When the (10-10) surface plane of palladium nickel telluride Pd2NiTe6 (P-31m) (11.9 Å thick layer) is calculated with DFT (PBEsol), the work function is 4.72 eV.
We ran DFT-LDA on the (10-10) surface of Zr6CO2 (P-31m) (4.9 Å film) and found that its work function is 3.40 eV.
We ran DFT (PBEsol) on the (100) surface of PtZn3 (I4/mmm) (9.3 Å film) and found that its work function is 4.55 eV.
We ran HSE06 hybrid DFT on the (100) surface plane of LaRhPdSbAs (P4/nmm) (8.9 Å thick layer) and found that its work function is 4.21 eV.
We ran r2SCAN+SOC on the (100) surface plane of magnesium lanthanum rhodium silicide MgLaRhSi2 (I-4m2) (10.3 Å thick layer) and found that its work function is 3.66 eV.
We ran vdW-DF2 on a thin (100)-oriented layer of Ca2AgIn intermetallic (t_film ≈ 10 Å, surface ∥ parent {110}_cubic) and found that its work function is 3.44 eV.
When the (10-10) surface plane of manganese iron arsenide MnFeAs (P-62m) (10.7 Å thick layer) is calculated with DFT (PBEsol), the work function is 4.28 eV.
We ran HSE12s on the (100) surface plane of hafnium molybdenum nitride HfMoN2 (Pnma) (13.6 Å thick layer) and found that its work function is 4.47 eV.
We ran DFT (PBEsol) on the (100) surface plane of tantalum niobium carbide TaNb2C3 (P4/nmm) (6.3 Å thick layer) and found that its work function is 4.11 eV.
When the (100) surface of SrLaCo (Cmcm) (3.9 Å film) is calculated with HSE06 hybrid DFT (remark: doubtful: a label or description may not fit the structure that was computed), the work function is 2.67 eV.
When the (010) surface of AgAl3 (Pmmn) (4.0 Å film) is calculated with optB88-vdW, the work function is 4.30 eV.
We ran r2SCAN+rVV10 on the (001) surface plane of FeCo4Ni4 intermetallic (I4/mmm) (3.5 Å thick layer) and found that its work function is 4.69 eV.